Simulation summary

Ni(111)/Si2N2O(110) by r2SCAN+rVV10 => spacing 1.77 Å
Cu(111)/Sr-terminated SrHfO3(101) by r2SCAN+rVV10 => spacing 2.43 Å